{"compound": "nickel monoaluminide", "space_group": "Pm-3m", "system": "free-standing wire, 0.61 nm across and running along [110],, 10-atom Al5Ni5 repeat unit", "method": "RPBE on rescaled r2SCAN geometries", "remark": "not checked against measurements", "excess energy over the bulk crystal (0 K) [eV/atom]": 1.002, "excess energy per nominal surface area (0 K) [J/m²]": 2.00}
{"compound": "a-Ga2O3", "system": "Ga atom (with a share of the trapped electrons; neighbours O at 1.93, 1.93 and 1.94 Å; nearest metal Ga at 2.46 Å; 1.14 Å from the defect) at an O vacancy (charge 0; the missing O was bonded to 3 Ga; nearest metals Ga at 1.1 Å, Ga at 1.7 Å, Ga at 2.6 Å, Ga at 3.1 Å and Ga at 3.5 Å)", "method": "r2SCAN", "remark": "not checked against measurements; a learned potential made the glass; with the core hole its sign may differ", "initial-state Ga 1s binding-energy shift (relative to its element's mean in the defect-free film) [eV]": 0.41, "initial-state Ga 1s binding-energy shift (relative to the same atom without the defect) [eV]": 0.43}
{"compound": "CHCHCHCHCHCH2CHC(ads) → CHCHCHCHCHCHCHC(ads) + H(ads) on Al-terminated θ-phase CuAl2(001)", "method": "r2SCAN+rVV10//rev-vdW-DF2", "remark": "the same calculation in rev-vdW-DF2 missed its lab check", "activation barrier from the adsorbed reactant [eV]": 1.07}
{"compound": "indium zinc oxide (amorphous, 2 In per 1 Zn)", "system": "O atom (bonded to 2 In and 2 Zn; 3.28 Å from the defect) at interstitial H (charge -1; as H on metal; nearest metals Zn at 1.6 Å, Zn at 1.7 Å, In at 3.0 Å, Zn at 3.3 Å and In at 3.4 Å)", "method": "HSE06 on r2SCAN geometries", "remark": "such values missed their lab check; a learned potential made the glass; usually not the lowest form at this charge", "quadrupole coupling C_Q of ¹⁷O [MHz]": 2.69}